trigonal CoAuCu (P3m1); HSE06; DOS near E_F (about ±0.2 eV): 0.274 states/eV per atom; spin polarisation near the Fermi level: -17.35 %; maximum local spin moment: 1.993 Bohr magnetons
cubic ZrCoPtZn (F-43m), at the lattice parameters of ZrCoNiZn; MS-B86bl; DOS near E_F (about ±0.2 eV): 0.284 states/eV per atom; mean Fermi velocity ⟨v_F⟩: 4.862 10⁵ m/s; spin polarisation near the Fermi level: 88.08 %; maximum local spin moment: 1.212 Bohr magnetons
rhombohedral ScNbP2 (R3m); HSE06; DOS near E_F (about ±0.2 eV): 0.058 states/eV per atom
tetragonal ScRhPt2 (P4/mmm), +2% [100] uniaxial strain; HISS; DOS near E_F (about ±0.2 eV): 0.549 states/eV per atom; mean Fermi velocity ⟨v_F⟩: 5.975 10⁵ m/s; strain energy per atom: 4.150 meV atom⁻¹; longitudinal stress in uniaxial tension (+) or compression (−): 4.580 GPa
trigonal CaNi2As2 (P-3m1); HSE06; DOS near E_F (about ±0.2 eV): 0.449 states/eV per atom
orthorhombic Fe2CoSn3 (Cmmm); PBEsol+SOC (remark: doubtful: the result may owe much to the strain of another method's geometry); DOS near E_F (about ±0.2 eV): 1.262 states/eV per atom; maximum local spin moment: 1.988 Bohr magnetons
trigonal CuAsS (P-3m1), -2.4% isotropic strain within the (10-10) plane; HSE06; DOS near E_F (about ±0.2 eV): 0.178 states/eV per atom; strain energy per atom: 7.823 meV atom⁻¹; ⟨σ_∥⟩ (tension positive): -2.812 GPa
orthorhombic YWO4 (Cmmm); HSE06; DOS near E_F (about ±0.2 eV): 0.345 states/eV per atom; G_VRH: 80.69 GPa; isotropic Young's modulus in the Voigt–Reuss–Hill (VRH) scheme: 213.2 GPa; Hill-averaged Poisson ratio: 0.321; polycrystalline longitudinal sound velocity: 6.511 km s⁻¹; transverse elastic wave velocity in the polycrystal: 3.341 km s⁻¹
tetragonal Ca2Cu (I4/mmm); r2SCAN (remark: doubtful); DOS near E_F (about ±0.2 eV): 0.845 states/eV per atom
V3IrGeSi3 (R3), on the lattice of Co3IrGeSi3; r2SCAN; DOS near E_F (about ±0.2 eV): 0.670 states/eV per atom
orthorhombic tin monotelluride (Cmcm); LDA; DOS near E_F (about ±0.2 eV): 0.197 states/eV per atom; mean Fermi velocity ⟨v_F⟩: 5.920 10⁵ m/s
L12 TiIr3 (Pm-3m), +2% biaxial strain in the (001) plane; r2SCAN; DOS near E_F (about ±0.2 eV): 0.653 states/eV per atom; mean Fermi velocity ⟨v_F⟩: 4.937 10⁵ m/s; strain energy per atom: 16.64 meV atom⁻¹; ⟨σ_∥⟩ (tension positive): 9.031 GPa
YScC (P2/m), +2.4% uniaxial strain along [010], other dimensions held; SCAN; DOS near E_F (about ±0.2 eV): 0.782 states/eV per atom
Sc3Ni2Cd (P4/mmm); BLYP; DOS near E_F (about ±0.2 eV): 0.763 states/eV per atom
orthorhombic LaNi4Si (Cmmm); SG4; DOS near E_F (about ±0.2 eV): 0.623 states/eV per atom
cubic MnIrCoSi (F-43m), at p = 12 GPa; PBEsol+SOC; DOS near E_F (about ±0.2 eV): 0.298 states/eV per atom; maximum local spin moment: 3.206 Bohr magnetons; largest absolute orbital contribution to an atom's magnetic moment: 0.052 Bohr magnetons